Simulation summary

Si-N bond breaking by aqueous NH4⁺/HF2⁻ etchant in the Si nitride model cluster Si(NH2)2(OH)-NH2, 3 more waters included explicitly, 1 mol dm⁻³ etchant with its components already associated, proceeds associatively | LC-ωPBE-D3(BJ)/SMD//B3LYP-D4 (remark: this method missed its lab check; ωB97M-V's Si-N barriers are far below those from measured etch rates) | Δ‡G at 25 °C (greatest increase from the reactants or any preceding local minimum, counting those off the path) 32.0 kJ mol⁻¹ | log10 of the Eyring rate constant per bond (s⁻¹) at 25 °C and 1 M preassociated etchant 7.2
2-atom Ir cluster on bare NiSi(010), in the setting Pnma, whose b is the shortest axis, most stable structure found, including reactions with the surface | r2SCAN+rVV10 (remark: this method missed its lab check; may include a change of the surface itself; it reacts with the surface, and a lower structure may well be missing; the thin slab distorts; the surface is metastable, as it has a lower form) | Eb/n relative to isolated adatoms (positive = attractive) -0.10 eV | excess energy per atom relative to the bulk metal -0.72 eV
O elimination from adsorbed MoO2Cl to adsorbed MoOCl on Si-terminated Mo3Si(110) already carrying 8.9 O/nm², surface cell area 1.35 nm² | harmonic transition-state theory on RPBE//rev-vdW-DF2 (remark: the surface itself rearranges; the layer rearranges into a higher form than its reference, and a lower one may exist; the layer has a lower arrangement that the search missed; the barrier may be far too high, as the path may not begin at the reactant's lowest pose) | log10 of the forward rate constant in s⁻¹ at 200 °C 6.5 | log10 of the forward rate constant in s⁻¹ at 300 °C 7.6 | log10 of the forward rate constant in s⁻¹ at 400 °C 8.4
MoF5 + SiCl3 → MoF4 + SiCl3F reaction with all species adsorbed on Si-terminated Mo5Si3(110) | RPBE//rev-vdW-DF2 (remark: this method puts whole depositions too far uphill) | ΔEr (each adsorbed species calculated separately) -0.17 eV
a-InZnO (In:Zn = 1:2), Zn atom (bonded to 4 O; 3.88 Å from the defect) at an O vacancy (charge +2; the missing O was bonded to 2 In and 2 Zn; nearest metals In at 2.4 Å, Zn at 2.5 Å, Zn at 2.7 Å, In at 2.8 Å and Zn at 2.9 Å) | DFT-r2SCAN (remark: such values missed their lab check; a learned potential made the glass; includes a lasting rearrangement of the glass) | ⁶⁷Zn quadrupolar coupling constant C_Q 26.5 MHz | EFG asymmetry parameter η 0.72
equilibrium [Y(C6H5O2)(H2O)6]²⁺ + H2O ⇌ [Y(C6H4O2)(H2O)7]⁺ + H⁺ in aqueous solution, ligand, in any protonation state: catecholate | LC-ωPBE-D3(BJ)/SMD//B3LYP-D4 with no outer waters and a literature proton hydration energy (remark: the same calculation in ωB97M-V/SMD missed its lab check; the method's mean absolute error on like measurements is 4.1 log units) | acid dissociation constant (pKa) at 25 °C 11.2
gas-phase abstraction pathway from SiCl(CH3)3 + Br to SiCl(CH2)(CH3)2 + HBr | CCSD(T)//ωB97X-D3(BJ) (remark: the same calculation in ωB97M-V missed its lab check on activation energies; the saddle lies below the separated products; a lower saddle may exist; its basis overbinds saddles with such heavy atoms, so the barrier is probably too low) | ΔH‡ (298 K, doublet path, vs. separated reactants) 51.4 kJ mol⁻¹
2-atom Co cluster supported on α-cristobalite SiO2(101) with a single-silanol density of 4.9 nm⁻², lowest-energy 2D structure, lying flat | r2SCAN+rVV10 (remark: may include a change of the surface itself) | minimum Co–Co distance within the cluster 2.17 Å | shortest distance to a surface O atom 2.03 Å | cluster net charge from Bader analysis 0.16 e | cluster net spin magnetic moment from Hirshfeld analysis 4.0 Bohr magnetons | cluster–support adhesion energy, E_adh (gas-phase cluster fixed in the adsorbed geometry as reference, positive for binding) 1.29 eV
hydroxylated (-111) face of monoclinic-phase HfO2 with singly coordinated OH at 2.3 nm⁻² and bridging OH at 2.3 nm⁻², band of the O-H stretch of OH bonded to Hf (one mode per cell) at the reacting site before the step O-H* + Si(nPr)Cl3 → O-Si(nPr)Cl2* + HCl, cell area 1.3 nm² | DFT-PBEsol (remark: not checked against measurements) | IIR per cell (E ⊥ surface) 10 km/mol
uncovered Ir(111) surface, reaction RuCp2 → Ru(C5H5)* + C5H5* (dissociative adsorption), 1.02 nm² surface cell | RPBE//r2SCAN+rVV10 (remark: not checked against measurements) | E_ads before reaction (negative = bound) 0.43 eV
pristine copper (111) substrate, C atom (bonded to 3 H and C; one of 4 alike) of intact adsorbed Zr(NEtMe)4, coverage = 0.67/nm2 | r2SCAN ΔSCF on r2SCAN+rVV10 geometries (remark: its lab check passed, but had no case like this; the hole is probably overscreened in this small cell; a charge-transfer final state, so the main line may lie higher) | BE(C 1s) relative to the Fermi edge with single-line experimental calibration 285.71 eV
transfer of one hydrogen atom from Rh(CH2CHCH2)(CO)2* to the surface, leaving Rh(CH2CHCH)(CO)2*, on Al/Rh-terminated RhAl(110) with Rh preadsorbed at an areal density of 15.8 nm⁻², surface cell area 1.01 nm² | harmonic transition-state theory on RPBE//rev-vdW-DF2 (remark: it may split as it lands; may be too fast, as any rise to the separated fragments isn't counted) | log10 of the forward rate constant in s⁻¹ at 200 °C 9.3 | log10 of the forward rate constant in s⁻¹ at 300 °C 9.9 | log10 of the forward rate constant in s⁻¹ at 400 °C 10.4